{"compound": "ZnInGaO4", "space_group": "R3m, no. 160", "system": "substitutional Fe impurity at the In site (Fe_In), chemically ordered model, uncharged defect, 5 unpaired e⁻", "method": "PBEsol", "d(Fe–O) for the 3 closest O atoms [Å]": 2.04, "force constant k of the Fe–O stretch (3 nearest O atoms) [eV/Å²]": 1.9, "4th to 5th shortest Fe–O interatomic distance [Å]": 2.12, "radial spring constant between iron and the 4th to 5th closest oxygen atoms [eV/Å²]": 0.3, "6th shortest Fe–O interatomic distance [Å]": 2.13, "Fe–O stretching force constant for the 6th nearest O atom [eV/Å²]": 0.3}
{"compound": "monoclinic Ga2O3", "system": "substitutional Fe impurity at the Ga site (Fe_Ga), octahedral Ga site, charge +2, 3 unpaired electrons", "method": "PBEsol", "d(Fe–O) for the 2 closest O atoms [Å]": 1.82, "separation between iron and its 3rd closest neighbouring oxygen atom [Å]": 1.85, "4th shortest Fe–O interatomic distance [Å]": 1.91, "5th to 6th shortest Fe–O interatomic distance [Å]": 1.95}